Computed values

Formula, Symmetry, System, Method, Remark, Result
AgPtMo₅Nb, Pmm2, "neutral Mo-on-Ag antisite (Mo_Ag), 32-atom cell, μi = μi(pure element)", PBEsol, -, defect formation energy -1.29 eV
AlZn₂La₃, -, "(110)-oriented film, ~13 Å thick", r2SCAN, -, calculated energy band gap 0.00 eV
PtCs₄O₄, -, "(010)-oriented film, ~13 Å thick, indexed on the ordered crystal's axes, outermost O replaced by Se", r2SCAN, -, electron affinity 3.89 eV
Sn₂Ga₃NiY₃(101̄0) surface, P6̄2m, 18.7 Å slab, HSE03, doubtful: it includes the strain energy of another functional's geometry, surface formation energy 0.84 J/m2